DFT results

PtCu4Au5 [P4/mmm]
functional: r²SCAN
resistivity × MFP, worst axis: 11.8 ×10⁻¹⁶ Ω m²

orthorhombic CTiV2 [#63]
functional: r²SCAN
remark: metallic, and in good metals electrons carry most of the heat
electronic thermal conductivity from the Wiedemann–Franz law at 300 K: 15 W/m-K
Pugh's ratio B/G: 1.83
longitudinal wave speed c_L: 8.16 km s⁻¹
transverse elastic wave velocity v_t: 4.58 km s⁻¹
average sound speed v_avg: 5.10 km s⁻¹
θ_Debye: 674 K
κ_L,min: 1.9 W/m-K

tetragonal Au8Hf [#139]
functional: r²SCAN
shear modulus: 22.0 GPa
Young's modulus E: 62.9 GPa
negative ratio of transverse to axial strain: 0.43
calculated density: 18.1 g/cm³
bulk modulus −V(∂P/∂V): 149 GPa
universal anisotropy index A^U: 0.54

orthorhombic BiClO3Se [#62]
functional: r²SCAN
number of 3p electrons per chlorine atom in filled states: 5.6
Cl 3p-band center vs. VBM (occupied states): -1.12 eV
number of 2p electrons per oxygen atom in filled states: 4.9
O 2p-band center vs. VBM (occupied states): -2.63 eV

triclinic BiIn2MnS6 [#2]
functional: r²SCAN
energy offset ΔE to the next same-spin valence band: 0.03 eV

rhombohedral Br6Na2RbTl [#146]
functional: r²SCAN+rVV10
formation energy relative to the convex hull: 46 meV/atom
E_coh: 2.76 eV atom⁻¹
calculated density: 4.16 g/cm³
SOC-corrected formation energy: -1.316 eV atom⁻¹

tetragonal AgAu2La2 [#127]
functional: r²SCAN
number of 5d electrons per lanthanum atom in filled states: 2.3
normalized first moment of the occupied La 5d projected density of states about E_F: -2.42 eV
number of 4f electrons per lanthanum atom in filled states: 0.2
normalized first moment of the occupied La 4f projected density of states about E_F: -2.43 eV
number of 4d electrons per silver atom in filled states: 9.8
normalized first moment of the occupied Ag 4d projected density of states about E_F: -4.50 eV

hexagonal Ca2La3Sb3 [#193]
functional: r²SCAN+rVV10
resistivity × MFP, worst axis: 88.1 ×10⁻¹⁶ Ω m²
current spin polarisation P: 33 %

monoclinic FeNaNbSe3 [#11]
functional: r²SCAN
energy offset ΔE to the next same-spin valence band: 0.04 eV

Lu2NCl3 [C2/m]
functional: r²SCAN+rVV10
electron mass parallel to the b-axis: 0.77 m0
m_e* (13° from [100]): 1.4 m0
electron effective mass at 13° from c*: 4.7 m0

orthorhombic B2MnV2 [#71]
functional: r²SCAN
N(E_F): 0.51 per eV per atom

tetragonal BaBiCuLaO5 [#99]
functional: r²SCAN+U
nearest-neighbour Cu–O distance: 2.01 Å
nearest-neighbour Bi–O distance: 2.26 Å
nearest-neighbour La–O distance: 2.48 Å
nearest-neighbour Ba–O distance: 2.83 Å

α-zinc(II) chloride
functional: r²SCAN+rVV10
elastic constant C11: 22.0 GPa
elastic constant C12: 9.1 GPa
elastic constant C13: 16.6 GPa
elastic constant C33: 31.9 GPa
elastic constant C44: 16.1 GPa
elastic constant C66: 10.5 GPa

tetragonal CoGa5Tb [#123]
functional: r²SCAN
remark: metallic, and in good metals electrons carry most of the heat
Pugh's ratio B/G: 1.56
longitudinal wave speed c_L: 4.77 km s⁻¹
transverse elastic wave velocity v_t: 2.81 km s⁻¹
average sound speed v_avg: 3.11 km s⁻¹
θ_Debye: 361 K
κ_L,min: 0.88 W/m-K

NaLaNb2O7 [I-4m2]
functional: r²SCAN
heat of formation: -3.1 eV atom⁻¹

tetragonal Ca2Ge4MgPd3 [#115]
functional: r²SCAN
average Bader volume per Ca atom: 14.2 Å^3
average Bader volume per Mg atom: 6.2 Å^3
average Bader volume per Pd atom: 23.1 Å^3
average Bader volume per Ge atom: 22.4 Å^3